Q: What does GGA-PBEsol give for P incorporated on the Si sublattice in beta-N4Si3 (net charge -3, off-centre P in the optimised geometry, akin to an interstitial with an adjacent vacancy)?
A: The smallest eigenvalue of the on-site force-constant matrix of P is 9.7 eV/Å², the intermediate principal value of the onsite force-constant tensor Φii of the phosphorus atom is 17.0 eV/Å² and the on-site IFC of P (stiffest axis) is 25.7 eV/Å².